First-principles data

At the PBEsol level, tetragonal intermetallic PdBe12 in I4/mmm (compare: mixture) shows a V_PBEsol of 8.37 Å3/atom and an energy of formation ΔEf (GGA-PBEsol) of -0.065 eV per atom.
According to r²SCAN, hexagonal intermetallic HfBeZn in P6_3/mmc has a formation energy per atom of -0.22 eV per atom.
According to r2SCAN+rVV10, orthorhombic Hg3TeS2 in Imm2 has a V/N of 28.4 Å3/atom.
According to HSE06, triclinic Zn2PO4 in P-1 has a computed lowest direct bandgap of 4.28 eV.